Calculated properties

the gas-phase dissociative ionization e⁻ + CH2Cl → CHCl⁺ + H + 2 e⁻ by CCSD(T)//ωB97X-D3(BJ) (remark: not checked against measurements) -> thermochemical threshold energy at 0 K 13.45 eV
beta-silicon nitride (space group #176), N vacancy defect, charge -2, spin 1/2, on the N site with 3 Si at a mean 1.74 Å, about Cs symmetry, nucleus: Si with 4 N at 1.70 to 1.75 Å, 3.23 Å from the atom with the most spin by HSE06 -> net spin on the atom (in its Voronoi cell) 0.018 electrons, net s spin on the atom (in its PAW sphere) 0.007 electrons, net p spin on the atom (in its PAW sphere) 0.008 electrons, net d spin on the atom (in its PAW sphere) 0.002 electrons
amorphous Al₂O₃ film on a monolayer of WSe₂, model's 29 Al atoms bonded to five O in the amorphous Al2O3 in a stack by PBEsol on HSE06+D3(BJ) geometries (remark: atoms' shifts narrowly missed their lab check; one small model of the interface; the frozen core made Al's shifts 12% off in test molecules) -> mean initial-state Al 2p binding-energy shift (relative to the mean line inside the amorphous Al2O3) -0.02 eV, lowest initial-state Al 2p binding-energy shift (relative to the mean line inside the amorphous Al2O3) -0.81 eV, highest initial-state Al 2p binding-energy shift (relative to the mean line inside the amorphous Al2O3) 0.66 eV
W(110) (clean surface), reaction HfCp(NMe2)3 → Hf(C5H5)(NMe2)2* + NMe2* (HfCp(NMe2)3 = (cyclopentadienyl)tris(dimethylamido)hafnium) at a full inhibitor layer of butyl(dimethylamino)dimethylsilane (bound by SiMe2(nBu)(NMe2) → SiC8H20N* + ½ H2; 2.0 per nm²), less one molecule per cell,, 1.48 nm² surface unit cell by optB88-vdW//r2SCAN+rVV10 (remark: not checked against measurements; from a constrained structure, not a true saddle; the top may be a constrained point on the way into the layer) -> transition-state energy (relative to the separated reactants) 0.01 eV, activation barrier (from the adsorbed state) 1.18 eV, shift of the transition-state energy by the inhibitor (inhibited less uninhibited surface, each at its best site) 2.24 eV
3C-silicon carbide (space group #216), Mg-on-C substitution, +4 charge state, Mg relaxes to an interstitial-like position next to the vacated site by r²SCAN -> displacement of Mg from the lattice site 1.34 Å
gas-phase dissociative ionization e⁻ + GaCl(OEt) → Ga(OEt)⁺ + Cl + 2 e⁻ by CCSD(T)//ωB97X-D3(BJ) (remark: not checked against measurements) -> thermochemical threshold energy at 0 K 11.12 eV
Zr at the coincidence interface of Cu(111) with Ta-terminated WC-type TaN(0001), substituting on the most open Cu site, one solute atom per 0.66 nm², matched at 4:3 surface cells, rotated by 30°, TaN strained by -0.6% and -0.6% by r²SCAN (remark: not checked against measurements; an idealized interface, with no sites tried inside the TaN) -> segregation energy from a substitutional site in bulk Cu (negative if bound) -0.26 eV
gas-phase reaction BiH2I → BiH2 + I by a collision-limit estimate on ωB97M(2)//PBE0-D3(BJ) (remark: not checked against measurements) -> log10 of an upper bound on the high-pressure rate constant in s⁻¹ (200 °C) -5.8, log10 of an upper bound on the high-pressure rate constant in s⁻¹ (300 °C) -2.1, log10 of an upper bound on the high-pressure rate constant in s⁻¹ (400 °C) 0.5
adsorbate-free Au(111) surface, ordered monolayer of the thiol C12H10S (R-SH → RS* + ½ H2, R = biphenyl-4-yl), Γ = 3.43 molecules nm⁻², 1/cell by rev-vdW-DF2 (remark: not checked against measurements; without the metal adatoms that real thiolates bind; without the herringbone reconstruction) -> reaction energy per molecule (from the uncoated surface and the gas, negative if favourable) -1.29 eV, reaction energy per area (from the uncoated surface and the gas, negative if favourable) -4.4 eV/nm²
a 3-atom Mo cluster on Si(110), with one H on each top Si atom, lowest form found, including any reaction with the surface by r2SCAN+rVV10 (remark: it reacts with the surface, and a lower structure may well be missing) -> shortest Mo-Mo distance within the cluster 2.27 Å, shortest distance to a surface H atom 1.71 Å, net Hirshfeld spin moment on the cluster 0.0 μB, adhesion energy against the free cluster frozen in this shape (positive if bound) 7.19 eV
monocation [In(NO₃)₂(H₂O)₄]⁺ in water solution, octahedral, singlet, ligand bound by 2 O; ligand, in any protonation state: nitrate by ωB97M-V/SMD//B3LYP-D4 with no outer waters -> intrinsic atomic orbital charge on In 1.67 e, mean intrinsic atomic orbital charge per NO3 ligand -0.71 e, mean intrinsic atomic orbital charge per water ligand 0.19 e, intrinsic atomic orbital charge on the most positive H 0.448 e
amorphous InGaZnO_x (In/Ga/Zn molar ratio 10/1/1), Zn atom (neighbours O at 1.87, 1.91, 1.96 and 2.12 Å; nearest metal In at 3.01 Å; 2.76 Å from the defect) at interstitial H (charge +1; as a hydroxyl; nearest metals In at 2.5 Å, In at 2.6 Å, Zn at 2.8 Å, In at 3.1 Å and Ga at 3.3 Å) by HSE06 on r2SCAN geometries (remark: such values missed their lab check; a learned potential made the glass; the sign means little, as η is near 1) -> quadrupole coupling C_Q of ⁶⁷Zn 25.6 MHz, field-gradient asymmetry η 0.97